1. Al3Ge2O14SbSr3 in P321, for T = 300 K: r2SCAN meta-GGA lattice thermal conductivity (a) 2.0 W/(m K), lattice thermal conductivity (b) 2.0 W/(m K), lattice thermal conductivity (c) 2.8 W/(m K)
2. IrSeSi in P21/c, for T = 300 K: r2SCAN meta-GGA lattice thermal conductivity (a) 21 W/(m K), lattice thermal conductivity (b) 27 W/(m K), lattice thermal conductivity (c) 26 W/(m K)
3. AgInMn2S4 in I-42m, for T = 300 K: r2SCAN meta-GGA lattice thermal conductivity 2.3 W/(m K), isotopically pure lattice thermal conductivity 2.3 W/(m K), lattice thermal conductivity in 100 nm grains 1.6 W/(m K), lattice thermal diffusivity 1.4 mm²/s, isochoric heat capacity 1.66 MJ/(m³ K), heat capacity weighted anharmonic linewidth percent of frequency 1.9
4. lithium orthoantimonate in P2/c, for T = 300 K: r2SCAN meta-GGA lattice thermal conductivity (a) 4.0 W/(m K), lattice thermal conductivity (b) 4.2 W/(m K), lattice thermal conductivity (c) 5.3 W/(m K)
5. BiLaO4 in C2/c, for T = 600 K: r2SCAN meta-GGA lattice thermal conductivity 2.3 W/(m K), isotopically pure lattice thermal conductivity 2.3 W/(m K), lattice thermal conductivity in 100 nm grains 1.9 W/(m K), lattice thermal diffusivity 0.88 mm²/s, isochoric heat capacity 2.64 MJ/(m³ K), heat capacity weighted anharmonic linewidth percent of frequency 5.2
6. BFe3O6 in Pnma, for T = 300 K: r²SCAN+U lattice thermal conductivity (a) 6.1 W/(m K), lattice thermal conductivity (b) 7.4 W/(m K), lattice thermal conductivity (c) 7.3 W/(m K)
7. L10 MnIr in P4/mmm, at 600 K: r2SCAN meta-GGA (remark: metallic, and in good metals electrons carry most of the heat; by PBEsol, their part is 78 W/(m K) at 300 K; the lattice part leaves out scattering by electrons, so may be too high) lattice thermal conductivity (a) 8.6 W/(m K), lattice thermal conductivity (b) 8.6 W/(m K), lattice thermal conductivity (c) 6.9 W/(m K)
8. aluminum orthovanadate in Cmcm, for T = 300 K: r2SCAN meta-GGA lattice thermal conductivity (a) 25 W/(m K), lattice thermal conductivity (b) 22 W/(m K), lattice thermal conductivity (c) 20 W/(m K)